Computed values

crystal; symmetry; method; result
Cs2CuRuCl6; No. 164; r2SCAN+rVV10; Fermi-level density of states 0.18 per eV per atom
Sc4Pd2AuZn; No. 166; r²SCAN; "per-atom electron population of the occupied Zn(3d) states 9.9; barycentre of the filled part of the Zn 3d band referenced to the Fermi energy -7.31 eV"